Calculated properties

| crystal | symmetry | system | method | remark | result |
|---|---|---|---|---|---|
| bare Si(111), with adatoms and rest atoms (2×2) | - | C atom (in C5H7O2; bonded to O and 2 C; one of 2 alike) of reacted acetylacetone (enol) (split into C5H7O2 (on Si) and H (on Si)), coverage 0.65 per nm² | PBEsol ΔSCF on r2SCAN+rVV10 geometries | the real surface's full reconstruction is left out; other products may be lower; less sure, as electrons probably drifted into a level that the hole pulls down | C 1s core-level binding energy (CLBE, from the surface's pre-adsorption vacuum level, aligned to one measured peak) 290.97 eV |
| baddeleyite (zirconium oxide) | - | Ba atom occupying a Zr lattice site (Ba_Zr), total spin moment of 0 μB in the 0 charge state and 1 μB in the -1 charge state | DD-r2SCAN | one charge is never the lowest (negative U); such values missed their lab check | accepting-mode phonon energy ħΩ for charge state 0, along the 0/-1 configuration coordinate 55 meV; Franck–Condon shift d_FC in charge state -1, from the geometry of charge state 0 3.90 eV; S (q = -1, from the q = 0 geometry) 100; accepting-mode phonon energy ħΩ for charge state -1, along the 0/-1 configuration coordinate 36 meV |
| wurtzite GaN | P63mc | Mn on Ga's site next to interstitial N, charge 0, spin 5/2, about C1 symmetry, nucleus: Ga with 4 N at 1.91 to 1.96 Å, 3.38 Å from the atom with the most spin | r2SCAN on HSE06 geometries | a state with opposed spins is lower; not HSE06's ground state; the isotropic part lacks core polarization; in a test radical the isotropic part was over 25% off the all-electron value | ⁶⁹Ga isotropic hyperfine coupling 40.1 MHz; ⁶⁹Ga anisotropic hyperfine parameter b (A∥ = a + 2b) 4.72 MHz |
| Mg_2 on clean GaAs(110) | - | not reacted with the substrate | r2SCAN+rVV10 | this method missed its lab check | relative energy of the upright or heaped isomer with respect to the flat-lying isomer 0.84 eV |
| pristine Rh(111) | - | C atom (in C4CrO4; bonded to O and Cr, and to Rh of the surface; C-O 1.21 Å, C-Cr 1.90 Å, C-surface Rh 2.10 Å) of reacted Cr(CO)6 (split into C4CrO4 (on Rh) and 2 × CO (on Rh)), coverage = 1.01/nm2 | r2SCAN on r2SCAN+rVV10 geometries | other products may be lower | Bader charge on C in the ground state 0.61 e; QTAIM charge of C in the presence of the core hole, including the hole's charge -0.09 e; adsorbate Bader electron gain in the core-hole state (overstates charge transfer) 1.07 |
| free-standing (111) slab of polar orthorhombic (Pca21) ZrO2 with 6 cation layers | - | polar axis c, 1 OH⁻ on the positive face and 1 H⁺ on the negative face, with 2 Gd for Zr and 1 O vacancy per 46 Å² cell, dopants in the outermost cation layer at the negative face | LDA on r2SCAN+rVV10 geometries | not checked against measurements; includes a lasting rearrangement of the host; sensitive to the arrangement of H | doping-induced change in the vacuum level difference (positive polar surface minus negative polar surface) 0.68 eV |
| O vacancy near the interface of HfO2/SiO2 on Si(001) | - | depth 0.1 Å into a-HfO2 from the second SiO2–HfO2 interface (interface 3), mixed 2 Hf + 1 Si coordination | HSE | one site in one model; shallow levels aren't counted; a lower structure may be missing | stable defect charge at E_F − E_V = 0, with E_V that of Si 2 e; stable charge state with the Fermi level at the conduction band minimum of Si 0.00 e |
| O vacancy with added NH near the interface of orthorhombic Hf0.5Zr0.5O2(100) on amorphous SiO2 | - | depth into orthorhombic Hf0.5Zr0.5O2 from interface 1: 0.3 Å | HSE | one site in one model; its depth differs with its charge | net spin magnetic moment in charge state +2 0.00 Bohr magnetons |
| amorphous GeSe2 | - | reaction Ge-Se + H2S → Ge-SH + H-Se of one molecule with one Ge-Se bond, at one 2.44 Å bond picked for a low transition state, with the attacked Ge bonded to 2 Se, and the leaving Se to 2 Ge at an angle of 94° to the bond | r2SCAN+rVV10 | this method missed its lab check on reaction energies; a learned potential made the glass; the attacked bond doesn't fully break | ΔE_rxn (vs. free molecule + empty glass, negative = favourable) 0.22 eV |
| adsorbate-free In2O3(111) in the bixbyite structure | - | C atom (bonded to 2 O and C, and to O of the surface) of intact adsorbed acetic acid, coverage = 0.56/nm2 | HSE06 ΔSCF on r2SCAN+rVV10 geometries | not checked against measurements; at best metastable, as a reacted form is lower | chemical shift ΔE_b of the carbon 1s binding energy relative to carbon bonded to 2 oxygen atoms and to carbon in AcOH vapour -2.15 eV |
| a-SiCN:H with 21 at.% H (modeled as Si46N32C26H28) | - | reaction Si-H + H2 → Si-H + H2 of one molecule with one Si-H bond, at one 1.49 Å bond picked for a low transition state, with the attacked Si bonded to 1 H, 1 N and 2 C, and the leaving H to 1 Si, at the transition state | r2SCAN+rVV10 | the glass is a bond-switching model; other bonds change too | imaginary frequency (rest of the glass fixed) 619 1/cm; distance of the departing hydrogen atom from the attacked silicon atom 2.12 Å; internuclear distance r between the target silicon and the molecule's hydrogen atom that attacks it 1.86 Å; H(attacking)–H(transferred) distance 0.84 Å; r(H···H) between the transferring and leaving atoms 1.36 Å |
| O vacancy near the interface of SiO2 on Si0.75Ge0.25(110) at the in-plane lattice constant of Si | - | 5.1 Å from interface 1 on the amorphous SiO2 side, site bound to 2 Si, Fermi energy at the Si0.75Ge0.25 valence band edge, chemical potential from molecular O2 | HSE | one site in one model; the carrier is trapped on other atoms nearby; its rebonding leaves an atom further out short of a bond; the defect moves or rebonds away from this site; not checked against measurements | formation energy for a defect charge of +1 6.67 eV |
| orthorhombic IrSi (iridium monosilicide) | Pnma | Ru diffusing by the vacancy mechanism, replacing iridium, paired with an iridium vacancy, b the shortest and c the longest axis | RPBE on r2SCAN geometries | not checked against measurements | solute–vacancy binding enthalpy at 0 K (positive when the pair is bound) 0.04 eV |
| 8-formula-unit perovskite BaZrO3 cell containing 1 Al in place of Zr and 1 H on interstitial sites | - | lowest-energy configuration found, zero stress, space group Pm | r2SCAN+rVV10 | not checked against measurements; its symmetry isn't settled | maximum displacement of oxygen atoms from their ideal sites 0.20 Å; mean distance between hydrogen and its coordinating neighbours 0.985 Å; shortest H bond length 0.985 Å; effective coordination number of H 1 |
| tetragonal MoSi2 (moly disilicide) | I4/mmm | Cd atom occupying a Si lattice site (Cd_Si) | r²SCAN | not checked against measurements; may not be converged with the cell's size | heat of solution of cadmium (references: bulk Cd and bulk Si) 2.71 eV |
| CH2CH2OH on the (0001) surface of ruthenium precovered with 5.9 chlorine atoms per nm² | - | in-plane cell area 1.02 nm² | RPBE//rev-vdW-DF2 | the same calculation in rev-vdW-DF2 missed its lab check on clean surfaces | energy of formation from CH4(g), H2O(g) and H2(g) 2.75 eV; shift in adsorption energy vs. the clean surface (positive if weaker) 0.25 eV |
| orthorhombic HfO2 (hafnium dioxide) | Pca21 | Si-Ti pair (Si_Hf–Ti_Hf), charge 0, C1 symmetry, atom: the defect's Si, with 5 O as neighbours | r²SCAN | - | highest local vibrational mode (LVM) frequency with only this atom allowed to move 546 1/cm; Einstein-oscillator wavenumber ν̃_E for one atom vibrating along its second-stiffest axis in an otherwise rigid lattice 494 1/cm; single-atom vibrational frequency in the softest direction with all other atoms frozen 386 1/cm |
| amorphous oxide with a metal composition of In:Ga:Zn = 3:2:1 | - | O atom (bonded to 3 In and 1 Ga; 2.84 Å from the defect) at an O vacancy holding two H (charge 0; as two H on metals; the missing O was bonded to 3 In and 1 Ga; nearest metals In at 2.1 Å, Ga at 2.2 Å, In at 2.4 Å, In at 2.4 Å and Ga at 3.7 Å) | r²SCAN | not checked against measurements; a learned potential made the glass; with the core hole its sign may differ | initial-state chemical shift of the O 1s binding energy from its mean in the defect-free film 0.17 eV; O 1s BE shift (initial state only, same atom, defective minus pristine) 0.12 eV |
| bulk Al2O3 crystal | R-3c | etch reaction 1/2 Al2O3(s) + 3 CH3SH(g) → Al(SCH3)3(g) + 1.5 H2O(g) | HSE06-D3(BJ)//r2SCAN+rVV10 | only r2SCAN+rVV10 has a lab check's verdict | overall energy of reaction per atom etched 3.07 eV |
| the reaction HCHO* → HCO* + H* on Ir(111) precovered with 1.9 (Cp) per nm² | - | 1.61 nm² cell | optB88-vdW//rev-vdW-DF2 | the same calculation in rev-vdW-DF2 missed its lab check on clean surfaces' barriers; the layer has a lower arrangement that the search missed; any barrier to entering the layer is left out; the saddle is mainly another motion than the bond's breaking | E_TS relative to the gas-phase reactant -0.84 eV |
| YF3(010) plus one YF3 unit | - | reaction Y* + 3 F* + Hhfac(g) → YF2(hfac)(g) + HF(g) at the added Y atom (originally bonded to 6 F), surface area of 1.66 nm² per cell | ωB97M-V//r2SCAN+rVV10 | r2SCAN+rVV10 missed its lab check on which materials etch | overall energy of reaction per atom etched 2.57 eV |
| rutile titanium(IV) oxide | - | Al-Mg pair (Al_Ti–Mg_Ti), charge 0, spin 1/2, about C1 symmetry, nucleus: O with 1 O at 1.33 Å, 1 Al at 2.04 Å and 1 Ti at 2.23 Å, with the most spin | PBEsol on HSE06 geometries | a lower, rearranged state exists | a_iso(¹⁷O) -18.7 MHz; anisotropic ¹⁷O hyperfine coupling constant b (A∥ = a + 2b) -68.2 MHz; ¹⁷O nuclear quadrupole coupling e²Qq/h -14.1 MHz; Voronoi atomic spin population ρ 0.400 electrons |
| amorphous oxide with a metal composition of In:Ga:Zn = 1:4:1 | - | O atom (neighbours Ga at 1.84 Å (which has 4 O), Ga at 1.87 Å (4 O), Zn at 2.00 Å (4 O), In at 2.34 Å (5 O)), non-defective cell, melt-quench realization 5 | r²SCAN | not checked against measurements; a learned potential made the glass | initial-state chemical shift of the O 1s binding energy from its mean in the defect-free film 0.86 eV |
| hexagonal SiC (carborundum) | P63mc | (10-14) cleavage, Si/C-terminated surface pair of 4H, formed by parting adjacent atomic layers originally 0.16 Å apart | PBEsol on rescaled r2SCAN geometries | not checked against measurements; may be of another magnetic state; may depend on the slab's thickness | relaxed work of separation W_sep in the 1×1 surface cell (both surfaces combined) 6.58 J m-2; ideal work of separation W_sep to create two unrelaxed surfaces 9.32 J m-2 |
| (Ca, Zr)-codoped w-AlN with Ca on 8.33% and Zr on 8.33% of cation sites | - | (0001) film, +2% biaxial strain, one Al40Ca4Zr4N48 SQS, lowest-barrier unconstrained switching path found, 48 f.u. | r²SCAN | not checked against measurements | ferroelectric switching energy barrier 60.5 meV per formula unit |
| alpha-quartz SiO2 | P3221 | C on Si's site next to Zr on Si's site, charge +1, spin 1/2, about C1 symmetry, nucleus: Si with 4 O at 1.61 to 1.62 Å, 3.91 Å from the atom with the most spin | PBEsol on HSE06 geometries | the isotropic part lacks core polarization | ²⁹Si a_iso 2.15 MHz; anisotropic ²⁹Si hyperfine constant b (A∥ = a + 2b) -0.25 MHz |
| HfZrO4 | Pc | C on O's site next to W on Hf's site, polar orthorhombic phase, Hf and Zr in alternate (001) planes, charge 0, at a 3-fold site of O, C1 symmetry, local vibrational mode: the only one, mainly a stretch of W-C | HSE06 at r2SCAN's lattice | its lab check passed, but had no case like this | harmonic wavenumber 1103 1/cm |
| N2H4 adsorbate on the clean (100) surface of copper | - | coverage 0.99 × 10¹⁴ cm⁻², molecular state | r2SCAN+rVV10 | - | deformation energy of the substrate 0.11 eV; distortion energy of the adsorbate, E_dist,ads 0.11 eV; ΔE_int of the deformed adsorbate and slab -1.45 eV; ΔE_c,nl on adsorption (nonlocal dispersion term) -0.26 eV; change in zero-point energy upon adsorption 0.07 eV; highest harmonic wavenumber of the adsorbate 3466 1/cm |
| reaction Ni(EtCp)2(g) + 2 SiH3N(CH3)2(g) → NiSi2(s) + 2 cyclo[C(CHCH3)CHCHCHCH](g) + 2/7 cyclo[C(CCH2)CHCHCHCH](g) + 2 HCN(g) + 57/7 H2(g) | - | - | rev-vdW-DF2 | this method missed its lab check, putting depositions too far uphill | ΔE_el for the reaction 6.09 eV; free energy of reaction, ΔG_r, at 200 °C and a partial pressure of 1 bar for each gas -1.10 eV; free energy of reaction, ΔG_r, at 300 °C and a partial pressure of 1 bar for each gas -2.30 eV; free energy of reaction, ΔG_r, at 400 °C and a partial pressure of 1 bar for each gas -3.52 eV |
| gas-phase dissociative ionization e⁻ + LaEt3 → LaEt2 + C2H5⁺ + 2 e⁻ | - | - | B2GP-PLYP-D3(BJ)//ωB97X-D3(BJ) | not checked against measurements | thermochemical onset at 0 K 10.77 eV |
| amorphous In-Ga oxide (In:Ga = 1:1) | - | O atom (bonded to 3 In; to 3 In and 1 Ga without the defect; 2.96 Å from the defect) at an O vacancy holding one H (charge -1; as H on metal; the missing O was bonded to 4 In; nearest metals In at 2.0 Å, In at 2.1 Å, In at 2.3 Å, In at 2.4 Å and In at 3.8 Å) | r²SCAN | such values missed their lab check; a learned potential made the glass; it may ionize in a larger cell; metals trap two of the electrons, and in HSE06 such forms are almost never as stable as charge +1 | ¹⁷O NMR quadrupolar coupling parameter C_Q 1.98 MHz; EFG tensor asymmetry 0.63 |
| O vacancy with added 2 H near the interface of SiO2 on the polar faces of 4H-SiC | - | 3.1 Å deep in amorphous SiO2 measured from interface 1, SiO2 on the (0001) Si face of 4H-SiC | r²SCAN | one site in one model; shallow levels aren't counted; its depth differs with its charge | stable charge state q at E_F = E_V (4H-SiC) 2 e; q at E_F = E_CBM (4H-SiC) 0.00 e |